Simulation summary

According to PBEsol on rescaled r2SCAN geometries, I trapped at a vacancy of Ti in TiSi2 (space group Cmcm) (I next to 10 Si and 3 Ti, one Si atom moved from its own site to a site of Ti, including the vacancy's formation, I taken from HI with release of H2, removed Ti referred to the pure element) (remark: not checked against measurements) has an E_sol (no ZPE) of 7.63 eV and a ΔE_sol (with r2SCAN ZPE correction) of 7.65 eV. According to RPBE, C diffusion along the coincidence interface between Cu (111) and the O-terminated (0001) face of α-quartz SiO₂ (4:1 lattice match, 0° rotation, strains of 2.8% and 2.8% in SiO₂) (remark: the same calculation in r2SCAN missed its lab check; an idealized interface) has a diffusion barrier of interstitial C along [1̄01] of 0.42 eV and a diffusion barrier of interstitial C along [12̄1] of 0.42 eV. According to HSE06 on r2SCAN geometries, an O atom (bonded to 1 Ga and 3 Zn; 3.74 Å from the defect) at interstitial H (charge -1; as H on metal; nearest metals Zn at 1.6 Å, Zn at 1.8 Å, Ga at 3.2 Å, Ga at 3.4 Å and Zn at 3.5 Å) in amorphous GaZnO_x (Ga/Zn = 1/2) (remark: such values missed their lab check; a learned potential made the glass; usually not the lowest form at this charge; includes a lasting rearrangement of the glass) has a ¹⁷O quadrupole coupling C_Q (eQV_zz/h) of -1.99 MHz. At the RPBE//r2SCAN+rVV10 level, the removal of one surface atom as Ru(g) on Cl-covered Ru(101̄0) at a coverage of 6.5 Cl atoms/nm², starting from the clean surface (surface unit cell of 0.92 nm²) (remark: not checked against measurements; an upper bound; its electronic state is in doubt; r2SCAN+rVV10's magnetism here may be an artefact) shows a ΔE_removal at the most favorable site found, with any ligands drawn from the surface of 6.74 eV. At the binary-encounter-Bethe (BEB) theory on G0W0 levels//ωB97X-D3(BJ) level, gaseous GaF2Br (name: bromodifluorogallium) (remark: not checked against measurements) shows a Maxwellian-averaged ionization rate coefficient at an electron temperature of 2 eV of 9.4e-17 m³/s, a Maxwellian-averaged ionization rate coefficient at an electron temperature of 3 eV of 1e-15 m³/s, a Maxwellian-averaged ionization rate coefficient at an electron temperature of 5 eV of 8.3e-15 m³/s and a Maxwellian-averaged ionization rate coefficient at an electron temperature of 10 eV of 5e-14 m³/s. At the r2SCAN on r2SCAN+rVV10 geometries level, the reaction Ge-Se + NH3 → Ge-NH2 + H-Se of one molecule with one Ge-Se bond in amorphous GeSe₂ network (at one 2.4 Å bond picked for a low product, with the attacked Ge bonded to 4 Se, and the leaving Se to 1 Se and 1 Ge at an angle of 108° to the bond) (remark: barely checked against measurements; a learned potential made the glass; probably about 0.2 eV too low, to judge by coupled cluster on molecules; the highest of 2 saddles; a higher saddle may lie on the way) shows an ETS (vs. free gas + empty glass) of 0.76 eV and a reaction barrier measured from the molecule's most stable state beside the bond of 0.26 eV. At the HSE06 ΔSCF on r2SCAN+rVV10 geometries level, a surface Hf atom (bonded to 6 O, and to O of the adsorbate; 1.1 Å below the adsorbate-free surface's top heavy atom) beside intact adsorbed EtOH on hydroxylated monoclinic HfO2(001), with 7.6 bridging OH per nm² (coverage 0.95 per nm²) (remark: its lab check passed, but had no case like this; its calibration, in a metal, may not carry over; less sure for a transition metal in a compound) shows a Hf 4f7/2 binding energy (referenced to the vacuum level of the adsorbate-free surface, calibrated to one measured line) of 21.45 eV. According to HSE06, C on Si's site next to Ti on Si's site in beta-Si3N4 (space group P63/m) (net spin 0 μB at charge -2 and 1 μB at charge -3, in a metastable form at charge -2) (remark: it has rearranged away from the named sites; such energies were too low in their lab check) has a vertical emission energy for radiative electron capture at charge state -2 of 0.58 eV, a vertical optical ionization energy, electron to the conduction band, initial charge state -3 of 1.98 eV, a vertical emission energy for radiative hole capture at charge state -3 of 3.79 eV and a vertical excitation energy from the VBM to the defect level, initial charge state -2 of 5.19 eV. According to r2SCAN on r2SCAN+rVV10 geometries, the reaction Si-O + NH3 → Si-NH2 + H-O of one molecule with one Si-O bond in densified form of amorphous SiO₂ (arithmetic mean across 3 typical bonds) (remark: the same calculation in r2SCAN+rVV10 missed its lab check on reaction energies; the glass is a bond-switching model; at some sites the attacked bond doesn't fully break) has an energy of the product minus that of the free molecule plus the empty glass of 1.62 eV. At the optB88-vdW//rev-vdW-DF2 level, the reaction TiI4(g) + 1/2 Si2Cl6(g) + 7/2 H2(g) → TiSi(s) + 3 HCl(g) + 4 HI(g) (remark: this method missed its lab check, putting depositions too far uphill) shows a ΔE_elec of reaction of 5.61 eV, a thermodynamic driving force as ΔG of reaction at 200 °C, each gas at 1 bar of 4.09 eV, a thermodynamic driving force as ΔG of reaction at 300 °C, each gas at 1 bar of 3.80 eV and a thermodynamic driving force as ΔG of reaction at 400 °C, each gas at 1 bar of 3.51 eV. At the harmonic transition-state theory on r2SCAN+rVV10//rev-vdW-DF2 level, the reaction Mo(CH2CHCH2)Cp(CO)2* → Mo(CH2CCH2)Cp(CO)2* + H* on Mo(321) precovered with 10.8 NH per nm² (1.67 nm² surface supercell) (remark: the same calculation in rev-vdW-DF2 missed its lab check on clean surfaces' barriers; may be too fast, as any rise to the separated fragments isn't counted) shows a base-10 logarithm of the reaction probability per incident gas molecule at 300 °C, if not blocked by the layer of -7.3. At the r2SCAN level, an O atom (bonded to 2 In and 2 Ga; 3.40 Å from the defect) at interstitial H (charge -1; as a hydroxyl; nearest metals Ga at 2.7 Å, Ga at 2.7 Å, In at 2.8 Å, In at 2.8 Å and Ga at 3.2 Å) in amorphous InGaO_x (In/Ga = 3/1) (remark: not checked against measurements; a learned potential made the glass; metals trap two of the electrons, and in HSE06 such forms are almost never as stable as charge +1; includes a lasting rearrangement of the glass; without the cell's charged background, about 0.2 eV higher per unit of positive charge; with the core hole its sign may differ) shows an initial-state O 1s core-level binding energy shift relative to the O average in the defect-free film of 0.30 eV and an O 1s binding energy shift in the initial-state approximation, relative to the same atom without the defect of -0.09 eV. According to binary-encounter-Bethe (BEB) theory on G0W0 levels//ωB97X-D3(BJ), gaseous HfCp2Cl (name: chlorobis(cyclopentadienyl)hafnium) (remark: not checked against measurements) has a total cross section for ionization by electron impact at 50 eV of 31.9 Å², a total cross section for ionization by electron impact at 70 eV of 33.0 Å², a total cross section for ionization by electron impact at 100 eV of 31.6 Å², a total cross section for ionization by electron impact at 200 eV of 24.6 Å², a total cross section for ionization by electron impact at 500 eV of 14.2 Å² and a total cross section for ionization by electron impact at 1000 eV of 8.56 Å². At the DD-PBE0 on HSE06 geometries level, the complex formed by Li replacing Ga and Si replacing Ga in gallium mononitride (charge 0, spin 1/2, about Cs symmetry, nucleus: Ga with 4 N at 1.95 Å, 4.37 Å from the atom with the most spin, mean of 2 alike) (remark: the isotropic part lacks core polarization) shows an isotropic hyperfine parameter a(⁶⁹Ga) of -7.33 MHz and a ⁶⁹Ga anisotropic hyperfine parameter b (A∥ = a + 2b) of 0.89 MHz. At the r2SCAN ΔSCF on r2SCAN+rVV10 geometries level, a Hf atom (bonded to 4 N, and to O of the surface) of intact adsorbed Hf(NEtMe)4 on amorphous Al₂O₃ with a surface OH density of 7.2 nm⁻² (areal coverage of 0.45 per square nanometer) (remark: its lab check passed, but had no case like this; one small patch, and a learned potential made the glass; the surface is metastable, as it has a lower form; its calibration, in a metal, may not carry over; at best metastable, as a reacted form is lower; less sure for a transition metal in a compound) shows a Hf 4f7/2 binding energy (referenced to the vacuum level of the adsorbate-free surface, calibrated to one measured line) of 20.88 eV. According to transition-state theory with Eckart tunneling on PBE0-D3(BJ)//ωB97X-D3(BJ), the gas-phase addition MoO2Cl2 + SiCl(CH3)3 → MoO(Si(CH3)3(O))Cl3 (remark: not checked against measurements; may be far slower at low pressure) has a log10 k at 100 °C (high-pressure limit, k in cm³ molecule⁻¹ s⁻¹) of -27.4, a log10 k at 200 °C (high-pressure limit, k in cm³ molecule⁻¹ s⁻¹) of -24.9, a log10 k at 300 °C (high-pressure limit, k in cm³ molecule⁻¹ s⁻¹) of -23.3 and a log10 k at 400 °C (high-pressure limit, k in cm³ molecule⁻¹ s⁻¹) of -22.1. According to LAK on r2SCAN geometries, InSb (space group F-43m) doped with 2.3×10²⁰ cm⁻³ Te occupying 1.56% of the Sb sublattice (non-SOC calculation, ordered array of charge-neutral dopants, undoped r2SCAN+rVV10 cell parameters) (remark: the same calculation in HSE06 missed its lab check) has a theoretical change in Eg on adding as many electrons to the undoped host in jellium of -0.003 eV. At the PW6B95-D3(BJ)//ωB97X-D3(BJ) level, the bimolecular gas-phase exchange Rh(CH₃)F₅ + Al(CH₃)₃ → Rh(CH₃)₂F₄ + Al(CH₃)₂F (remark: not checked against measurements; a species has a lower, rearranged form; a species is a high-lying quartet, not what would really form) shows an enthalpy of reaction at 298 K of -381.6 kJ mol⁻¹. At the RPBE//rev-vdW-DF2 level, Co(iPr-dad)2 adsorbed on Co/Si-terminated CoSi(100) precovered with 10.2 H per nm² (1.56 nm² cell, iPr-dad: 1,4-diisopropyl-1,4-diazabutadiene) (remark: the same calculation in rev-vdW-DF2 missed its lab check on clean surfaces) shows an adsorption energy (negative values indicate binding) of 0.33 eV. At the PBEsol level, a 2-atom Mg cluster on Ir(111) (lowest form found, unreacted with the surface) (remark: the same calculation in r2SCAN+rVV10 missed its lab check) shows a binding energy per atom relative to isolated adatoms (positive = bound) of -0.10 eV, a reaction energy for cluster(N) → cluster(N−1) + isolated adatom, all adsorbed of -0.21 eV, an excess energy per atom relative to the bulk metal of -1.00 eV and a cluster binding energy per atom with respect to atoms in vacuum (> 0 if bound) of 2.71 eV. At the r2SCAN level, an In atom (bonded to 6 O; 4.00 Å from the defect) at an O vacancy holding one H (charge -1; as H on metal; the missing O was bonded to 2 In, 1 Ga and 1 Zn; nearest metals Zn at 2.0 Å, Ga at 2.1 Å, In at 2.3 Å, In at 2.5 Å and In at 3.2 Å) in amorphous In-Ga-Zn oxide (In:Ga:Zn = 3:1:1) (remark: not checked against measurements; a learned potential made the glass; it may ionize in a larger cell; metals trap two of the electrons, and in HSE06 such forms are almost never as stable as charge +1; without the cell's charged background, about 0.2 eV higher per unit of positive charge; with the core hole its sign may differ) shows an initial-state In 1s core-level binding energy shift relative to the In average in the defect-free film of 0.05 eV and an In 1s binding energy shift in the initial-state approximation, relative to the same atom without the defect of -0.09 eV. At the r2SCAN+rVV10 level, the band of the Hf-O stretch of O bonded to Hf and three Zr (mixed with the Zr-O stretch of O bonded to Hf and three Zr; Zr-O stretch of O bonded to Hf and Zr; one mode per cell) at the reacting site before the step O-HfCl3* + H2O → O-HfCl2(OH)* + HCl (earlier: HfCl4 binds at O-H and loses Cl as HCl) on ZrO₂(1̄11) (monoclinic, hydroxylated, 4.5 bridging OH/nm²) (1.3 nm² supercell) (remark: less sure, as it couples to atoms that were held) shows a weight of the assigned motion in the band of 41 %. According to HSE06, Mn replacing Si in 3C-carborundum (space group F4̄3m) (spin magnetic moments of 4 and 5 μB in charge states -1 and -2, respectively) (remark: such barriers missed their lab check, and real ones can be far lower) has an electron capture barrier Eb (classical, CCD, initial charge state q = -1) of 0.05 eV, a nonradiative electron capture barrier in the Marcus approximation, charge state -1 before capture of 0.05 eV and a Marcus barrier for hole capture in charge state -2 of 2.30 eV. According to r2SCAN, H_i near the o-Hf₀.₅Zr₀.₅O₂(100)/a-Al₂O₃ interface (3.5 Å into the amorphous Al2O3 from interface 1, bonded to 1 O at charge +1, bonded to 2 Al at charge -1, Fermi level at the VBM of orthorhombic Hf0.5Zr0.5O2, against H2 molecules) (remark: one site in one model; not checked against measurements) has an E^f (q = 0) of 2.40 eV and an E^f (q = -1) of 4.23 eV.